formula & space group & case & method & remark & result \\
\hline
hydroxyl-covered hexagonal La$_{2}$O$_{3}$(0001) bearing 10.0 OH groups per square nanometer & - & surface O atom (bonded to 3 La, and to Al of the adsorbate; 0.3 Å below the adsorbate-free surface's top heavy atom) beside the adsorbed product of the step O-AlCl2* + H2O → O-AlCl(OH)* + HCl (earlier: AlCl3 monomer binds at O-H and loses Cl as HCl), areal coverage of 0.83 per square nanometer & r2SCAN ΔSCF on r2SCAN+rVV10 geometries & its lab check passed, but had no case like this; one of several forms of this termination; the surface is metastable, as it has a lower form; the substrate's O line converged slowly; the product may have lower forms; a little less sure, as it converged slowly & O 1s binding energy shift relative to the substrate peak 0.75 eV; O 1s final-state shift vs. the substrate line 0.74 eV \\
a single N adatom on Ti(0001) & - & - & transition-state theory on r2SCAN+rVV10 with PBEsol's prefactor & this method missed its lab check on barriers & per-path rate constant for hopping in the lowest-barrier direction at 25 °C 140000 s⁻¹; per-path rate constant for hopping in the lowest-barrier direction at 100 °C 5.1e+06 s⁻¹; per-path rate constant for hopping in the lowest-barrier direction at 250 °C 3.2e+08 s⁻¹; per-path rate constant for hopping in the lowest-barrier direction at 400 °C 3.2e+09 s⁻¹ \\
rutile GeO$_{2}$ (P42/mnm) with Mo/(Mo+Ge) = 4.17% (1.5×10²¹ cm⁻³) & - & periodic charge-neutral doping, pristine r2SCAN lattice constants, SOC not included & LAK on r2SCAN geometries & not checked against measurements & Mo character at the bottom of the conduction band 0.6 %; spin splitting at the bottom of the conduction band (E$_{minority}$ − E$_{majority}$) 0.015 eV \\
a Si dangling bond (backed by three O) near the interface of SiO2 on Si0.75Ge0.25(001) strained to Si & - & 3.6 Å into the amorphous SiO2 from interface 2, total charge 0, reaction: Si-H + NH3 → Si-NH2 + H2 & HSE06 & one path at one site in one model; an end point may not be fully relaxed; not checked against measurements & saddle-point energy measured from the neutral passivated site and a gas-phase NH$_{3}$ molecule at infinite separation 1.62 eV \\
amorphous In-Zn oxide (In:Zn = 1:2) & - & 24 In atoms, defect-free, quenched sample 3 & r2SCAN with semicore states & such values missed their lab check, which had only other elements; a learned potential made the glass & mean absolute ¹¹⁵In quadrupolar coupling constant C_Q over all sites 197 MHz; average magnitude of C_Q(¹¹⁵In) for the 9 In atoms bonded to 5 O 229 MHz; average magnitude of C_Q(¹¹⁵In) for the 14 In atoms bonded to 6 O 182 MHz \\
a-In-Ga-O (cation ratio In:Ga = 1:2) & - & O atom (bonded to 1 In and 2 Ga; 3.20 Å from the defect) at an O vacancy (charge 0; the missing O was bonded to 3 Ga; nearest metals Ga at 1.5 Å, Ga at 1.6 Å, Ga at 2.6 Å, In at 3.1 Å and Ga at 3.4 Å) & LAK on r2SCAN geometries & such values missed their lab check; a learned potential made the glass & ¹⁷O quadrupole coupling constant (C_Q) 4.24 MHz \\
amorphous In-Ga-Zn oxide (In:Ga:Zn = 1:4:1) & - & O atom (bonded to 2 In and 1 Ga at 1.94 to 2.12 Å), defect-free, quenched sample 5 & LAK on r2SCAN geometries & such values missed their lab check; a learned potential made the glass & ¹⁷O quadrupole coupling constant (C_Q) 3.49 MHz \\
an N vacancy with added 2 H near the interface of Si3N4 on the polar faces of Al0.25Ga0.75N & - & 1.2 Å into the amorphous Si3N4 from interface 1, the metal face, (0001), of Al0.25Ga0.75N against Si3N4 & HSE06 & one site in one model; this method missed its lab check & isotropic 69Ga hyperfine splitting constant of the atom bearing the most spin density, in the 0 charge state 3509.0 MHz \\
diamond cubic silicon & Fd-3m & substitutional rhodium atom, neutral charge state, 1 unpaired electron, defect concentration 1 × 10²⁰ cm⁻³ & r2SCAN + T-matrix and Boltzmann transport & this method missed its lab check; leaves out scattering by the defect's spin or reorientation; rough, as its electronic state depends on the k-points & LTC at 300 K with the defect modelled solely by its mass difference ΔM 83.3 W m⁻¹ K⁻¹; lattice thermal conductivity at 300 K with defect scattering from force-constant changes only 60.6 W m⁻¹ K⁻¹ \\
the reaction Ru(acac)2* + H* → Ru(acac)* + Hacac* on Al/Ru-terminated RuAl(110) & - & Hacac: acetylacetone (enol), acac: acetylacetonate & rev-vdW-DF2 & this method missed its lab check; the saddle is only one stage's, and another may be higher; DFT didn't follow the whole path & E$_{TS}$ − E$_{IS}$, with the reactants adsorbed separately as the initial state 2.23 eV \\
monoclinic hafnia & P2$_{1}$/c & indium on the hafnium site complexed with titanium on the hafnium site, charge 0, spin 1/2, about C1 symmetry, nucleus: Hf with 7 O at 2.04 to 2.21 Å, 2.21 Å from the atom with the most spin & HSE06 & a lower, rearranged state exists & ∫(ρ↑ − ρ↓) dV over the atom's Voronoi cell -0.010 electrons; integrated p spin density inside the atomic PAW sphere -0.001 electrons; d-projected spin magnetization within the atom's PAW sphere -0.011 electrons \\
acetic acid adsorbed on GaN(10-10), with one OH on each top Ga and one H on each top N & - & intact molecule, surface coverage 1.01 nm^-2 & rev-vdW-DF2//r2SCAN+rVV10 & not checked against measurements & adsorption energy, defined as E(adsorbate/surface) − E(surface) − E(free adsorbate) -0.87 eV \\
hydroxylated α-Al$_{2}$O$_{3}$(0001) surface with 15.3 bridging OH groups per nm² & - & band of the Al-O stretch of OH bonded to two Al (3 modes per cell) at the reacting site after the step O-H* + HfI4 → O-HfI3* + HI, supercell cross-section 1.4 nm² & r2SCAN+rVV10 & the product may have lower forms & ⟨d⟩ of the stretching bonds 1.806 Å; longitudinal interatomic force constant (Cartesian IFC) of the bond 11.6 eV/Å² \\
reaction of RuF5 with HBr to form RuBrF4 and HF in the gas phase & - & - & transition-state theory with Eckart tunneling on r2SCAN-D4//ωB97X-D3(BJ) & the same calculation in ωB97M-V missed its lab check on rates; in ωB97M-V at 300 °C it's limited by collisions, so only an upper bound; overstated, as the saddle lies below the reactants & log10 of the high-pressure-limit rate constant (cm³ molecule⁻¹ s⁻¹) at 100 °C -9.5; log10 of the high-pressure-limit rate constant (cm³ molecule⁻¹ s⁻¹) at 200 °C -9.5; log10 of the high-pressure-limit rate constant (cm³ molecule⁻¹ s⁻¹) at 300 °C -9.4; log10 of the high-pressure-limit rate constant (cm³ molecule⁻¹ s⁻¹) at 400 °C -9.4 \\
reconstructed OH-terminated amorphous InGaZnO$_{4}$ after addition of HF at 3.4 per nm² & - & recoil ejection of ZnF from the surface, whole ZnF group kicked away from the surface along its normal, ligands shared with neighbours included, 3 Zn-O and 1 F-Zn surface bonds, Zn 1.29 Å below the topmost atom, 1.16 nm² slab cell at 0 K & HSE06 on r2SCAN geometries & not checked against measurements; a learned potential made the glass & unrelaxed removal energy of neutral ZnF (all atoms fixed) 7.80 eV \\
hydroxylated α-cristobalite SiO$_{2}$(101) (single silanols, 4.9 OH/nm²) & - & C atom (in C6H16HfN2O; bonded to 3 H and C; one of 2 alike) of the adsorbed product of the step O-Hf(NEtMe)3* + O → O-HfO(NEtMe)2* + NEtMe (earlier: Hf(NEtMe)4 binds at O-H and loses NEtMe as HNEtMe), areal coverage of 0.61 per square nanometer & r2SCAN ΔSCF on r2SCAN+rVV10 geometries & not checked against measurements; the product may have lower forms & ΔBE(C 1s) vs. C bonded to 3 H and 1 C in Hf(NEtMe)4(g) 0.17 eV; initial-state C 1s CLS vs. C bonded to 3 H and C in gas-phase Hf(NEtMe)4 1.04 eV; C 1s CLS final-state contribution (ref. C bonded to 3 H and C, gaseous Hf(NEtMe)4) -0.87 eV \\